Calculated properties

When Hf₂Ta₂C₂AsP (P6̄m2) is calculated with HSE06, intrinsic part, bands filled at 300 K, the spin Hall conductivity in HSE06 is -588 ħ/e S/cm and the spin Hall conductivity in HSE06 with the spin along its own flow is 144 ħ/e S/cm.
We ran HSE06, intrinsic part, bands filled at 300 K on BiSbTe (P3m1) and found that its spin Hall conductivity in HSE06 is 536 ħ/e S/cm and its spin Hall conductivity in HSE06 with the spin along its own flow is 268 ħ/e S/cm.
When Ir₂ZnSn₂ (P4̄c2) is calculated with HSE06, intrinsic part, bands filled at 300 K, the spin Hall conductivity in HSE06 is 64 ħ/e S/cm and the spin Hall conductivity in HSE06 with the spin along its own flow is 60 ħ/e S/cm.
We ran HSE06, intrinsic part, bands filled at 300 K on Ta₃Mo₃N₄ (Amm2) and found that its spin Hall conductivity in HSE06 is -231 ħ/e S/cm and its spin Hall conductivity in HSE06 with the spin along its own flow is 391 ħ/e S/cm.
When tantalum carbide (P6₃/mmc) is calculated with HSE06, intrinsic part, bands filled at 300 K, the spin Hall conductivity in HSE06 is -912 ħ/e S/cm and the spin Hall conductivity in HSE06 with the spin along its own flow is 50 ħ/e S/cm.
When Li₃Rh (Fm3̄m) is calculated with HSE06, intrinsic part, bands filled at 300 K, the spin Hall conductivity in HSE06 is 399 ħ/e S/cm and the spin Hall conductivity in HSE06 with the spin along its own flow is 0 ħ/e S/cm.
When BiSbPo (P3m1) is calculated with HSE06, intrinsic part, bands filled at 300 K, the spin Hall conductivity in HSE06 is 393 ħ/e S/cm and the spin Hall conductivity in HSE06 with the spin along its own flow is 224 ħ/e S/cm.
We ran HSE06, intrinsic part, bands filled at 300 K on FeB-type hafnium monosilicide and found that its spin Hall conductivity in HSE06 is -1165 ħ/e S/cm and its spin Hall conductivity in HSE06 with the spin along its own flow is 171 ħ/e S/cm.
When Cu₂HgSnTe₂Se₂ (C2) is calculated with HSE06, intrinsic part, bands filled at 300 K, the spin Hall conductivity in HSE06 is -5 ħ/e S/cm and the spin Hall conductivity in HSE06 with the spin along its own flow is 1 ħ/e S/cm.
We ran HSE06, intrinsic part, bands filled at 300 K on Bi3SbAs2 (Cm) and found that its spin Hall conductivity in HSE06 is 432 ħ/e S/cm and its spin Hall conductivity in HSE06 with the spin along its own flow is 358 ħ/e S/cm.
We ran HSE06, intrinsic part, bands filled at 300 K on AgBi5Te2 (P-3m1) and found that its spin Hall conductivity in HSE06 is 502 ħ/e S/cm and its spin Hall conductivity in HSE06 with the spin along its own flow is 226 ħ/e S/cm.